formula; symmetry; theory; formation enthalpy [eV atom⁻¹]
cubic AuLi3O; Pm-3m; r2SCAN; -1.26
hexagonal AlInO3; P63/mmc; r2SCAN; -2.55